Computed values

Within BEEF-vdW, a neutral O vacancy (site 4 of 4) in NaLaNiWO6 [P21/m] (40-atom cell) is found to have a net spin magnetic moment per cell of 6 μ_B and a largest atomic spin magnetic moment of 1.489 μ_B.
Within r²SCAN, P substituting for N (site 4 of 4) in Ta3Nb5C4N4 [Cm] (1 in 12) is found to have a substitution energy of 2.76 eV.
Cd replacing In in In₂PdRh [P4/mmm, No. 123] (1 in 16) was studied in rMS-RPBEl (remark: doubtful: it includes the strain energy of another functional's geometry), where its substitution energy equals 0.14 eV.
CsAu2P [Cmcm] was studied in HSE12, where its calculated bandgap energy equals 1.86 eV.
FrLiPo [P4/nmm] was studied in optB86b-vdW, where its hole effective mass (harmonic mean over directions) equals 0.618 m₀.
Within r2SCAN+D3(BJ), InSb₅Te₉ [P31m, No. 157] is found to have a crystallographic density D_x of 6.290 g cm⁻³, a mean nearest-neighbor separation of 2.999 angstrom, an a of 7.356 angstrom, a length of lattice vector c of 10.55 angstrom, a mean bond length at the Sb site for 6-fold coordination of 3.071 angstrom and a mean bond length at the In site for 6-fold coordination of 3.029 angstrom.
Within r2SCAN+D3(BJ), a nanosheet of hafnium tungstate [P3̄m1, No. 164] (2 layers) is found to have a valence band maximum below the vacuum level of 9.36 eV.
Within HSE, CuIrBa₂S₄O₂ [C2/m, No. 12] is found to have a calculated bandgap energy of 0.00 eV.
Within HISS, Zn replacing Ni in Ni₂UP₂ [I4/mmm, No. 139] (1 in 10) is found to have an electronic density of states near the Fermi level (within about 0.4 eV) of 0.347 states/eV per atom, a DOS spin polarization near E_F of -2.37 %, a net spin magnetic moment per cell of 12.59 μ_B and a largest atomic spin magnetic moment of 1.998 μ_B.
Within DFT-LDA, Zn substituting for Ti in alpha-Ti [P63/mmc] (1 in 36) (remark: doubtful: it includes the strain energy of another functional's geometry) is found to have a substitution energy of -0.45 eV.
Within PET-OMAD-S (machine-learned potential), P replacing Sn in α-tin monoxide [P4/nmm, No. 129] (1 in 16) (remark: doubtful: it includes the strain energy of another functional's geometry) is found to have a substitution energy of 1.01 eV.
MgSnSi2O6 [C2/c] was studied in ωB97X, where its calculated largest energy gap near the Fermi level equals 9.597 eV and its calculated electronic gap between occupied and empty levels equals 9.597 eV.
UPdSb2 [P4/nmm] was studied in GGA-PBEsol, where its electronic density of states near the Fermi level (within about 0.4 eV) equals 1.774 states/eV per atom and its largest atomic spin magnetic moment equals 1.773 μ_B.
Zn₂PdBa [Cmcm, No. 63] was studied in r²SCAN, where its a equals 4.213 angstrom, its unit-cell parameter b equals 11.58 angstrom, its length of lattice vector c equals 7.681 angstrom, its crystallographic density D_x equals 6.640 g cm⁻³, its mean nearest-neighbor separation equals 2.716 angstrom and its minimum nearest-neighbour distance equals 2.592 angstrom.
Within GGA-PBEsol, BaLaNO [R3m] (remark: doubtful: the cell is unstable against strain in DFT) is found to have a C11 of 140.4 GPa, a C12 of 89.05 GPa, a C13 of 61.07 GPa, a C33 of 157.3 GPa and a C44 of -4.06 GPa.
A neutral native P interstitial in Pt₃CaP [I4mm, No. 107] (25-atom cell) was studied in r2SCAN+SOC, where its electronic density of states near the Fermi level (within about 0.4 eV) equals 0.422 states/eV per atom.
Within DFT-LDA, Fe replacing Hg in cinnabar-type mercury telluride (1 in 12) is found to have a calculated electronic gap between occupied and empty levels of 0.000 eV.
Cr₄MgS₈ [R3̄m, No. 166] was studied in r²SCAN, where its a equals 6.965 angstrom and its length of lattice vector c equals 16.99 angstrom.
The (001) surface of TiNa₂O₃ [C2/c, No. 15] (5.0 Å film) was studied in HSE, where its mean nearest-neighbor separation equals 1.933 angstrom, its film thickness (nucleus to nucleus) equals 4.578 angstrom and its minimum nearest-neighbour distance equals 1.741 angstrom.
Within r²SCAN, the (101̄0) surface of Pt₂Ir [P3̄m1, No. 164] (21.5 Å film) is found to have a surface energy σ of 2.08 J m⁻².
Within DFT-LDA, Ca3Pd2Ga3Ge [P-62m] (remark: doubtful) is found to have an electronic density of states near the Fermi level (within about 0.2 eV) of 0.370 states/eV per atom.
The (010) surface of Y₃GeTe₂ [C2/m, No. 12] (12.7 Å film) was studied in GGA-PBEsol, where its surface energy σ equals 1.41 J m⁻².
The (110) surface of RhMg₂ [Cmcm, No. 63] (12.4 Å film) was studied in PET-OMAD-S (machine-learned potential), where its surface energy σ equals 1.35 J m⁻².
Sb replacing Se (site 2 of 3) in Hg₆SSe₅ [C2, No. 5] (1 in 15) was studied in r2SCAN+rVV10, where its net spin magnetic moment per cell equals 1 μ_B and its largest atomic spin magnetic moment equals 0.283 μ_B.